[transition-state theory on HSE06-D3(BJ)//r2SCAN+rVV10] α-cristobalite SiO2(101) with 4.9 single Si-OH groups per nm², reaction O-SiMe3* + SiH2Cl2 → O-SiH2Cl* + SiMe3Cl (inhibitor's displacement; following O-H* + SiMe3(NMe2) → O-SiMe3* + HNMe2; the grafted Si is bonded to one O of the surface), in-plane supercell area 1.63 nm² (remark: not checked against measurements): log10 of the rate of crossing the barrier in s⁻¹ (from the gas at 1 Torr, per free site, 100 °C) = -25.5, log10 of the rate of crossing the barrier in s⁻¹ (from the gas at 1 Torr, per free site, 200 °C) = -20.2, log10 of the rate of crossing the barrier in s⁻¹ (from the gas at 1 Torr, per free site, 300 °C) = -16.8, log10 of the rate of crossing the barrier in s⁻¹ (from the gas at 1 Torr, per free site, 400 °C) = -14.3, log10 of the rate constant of crossing the barrier in s⁻¹ (from the adsorbed state, 100 °C) = -20.5, log10 of the rate constant of crossing the barrier in s⁻¹ (from the adsorbed state, 200 °C) = -13.9
[transition-state theory on rev-vdW-DF2//r2SCAN+rVV10] Si(100)-(2×1) slab fully F-capped at the dimers, one F per dimer atom, etch step (*Si)2(*SiF)Si• + HBr(g) → (*Si)2(*SiF)SiBr + H(g) (the dangling bond taking Br from HBr), 1.18 nm² slab cell (remark: r2SCAN+rVV10 missed its lab check on barriers; semilocal DFT tends to lower or remove radicals' barriers): log10 of the rate of crossing the barrier in s⁻¹ (from the gas at 1 Torr, per free site, 25 °C) = -1.7, log10 of the rate of crossing the barrier in s⁻¹ (from the gas at 1 Torr, per free site, 250 °C) = 0.7, log10 of the rate of crossing the barrier in s⁻¹ (from the gas at 1 Torr, per free site, 600 °C) = 2.3, log10 of the rate constant of crossing the barrier in s⁻¹ (from the adsorbed state, 25 °C) = 3.8, log10 of the rate constant of crossing the barrier in s⁻¹ (from the adsorbed state, 250 °C) = 7.9, log10 of the rate constant of crossing the barrier in s⁻¹ (from the adsorbed state, 600 °C) = 10.1